Calculated properties

Formula & System & Method & Remark & Surface energy [J/m2] & measured \\
\hline
rutile (TiO₂) & (110)-oriented surface, thickness t = 12.9 Å & GGA-PBEsol & doubtful: it includes the strain energy of another functional's geometry & 0.50 & TiO2 (rutile, P42/mnm): mean surface energy = 2.2 J/m² (anhydrous surface) \\